DFT results

Calculations on hcp rhenium in P63/mmc (-0.75% (0001) biaxial strain) with EAM (force field) yield a lowest zone-center optical phonon frequency (negative if imaginary) of 124.7 cm-1.
With PET-OMAD-S (machine-learned potential), we obtain for trigonal AlVC2 in P3m1 a lowest zone-center optical phonon frequency (negative if imaginary) of 147.7 cm-1.
With WC, we obtain for cubic CaTiO3 in Pm-3m a lowest zone-center optical phonon frequency (negative if imaginary) of -110.8 cm-1.
Calculations on L12 TaIr3 in Pm-3m (+2.25% (001) biaxial strain) with CHGNet 0.3.0 (machine-learned potential) yield a lowest zone-center optical phonon frequency (negative if imaginary) of 37.84 cm-1.